{"formula": "6-atom Cu cluster on α-SiO2(101) (cristobalite) with a surface F density of 4.9 nm⁻²", "case": "unreacted with the surface", "xc": "PBEsol", "remark": "the same calculation in r2SCAN+rVV10 missed its lab check", "energy of the heaped or upright form less the flat-lying form [eV]": -0.21}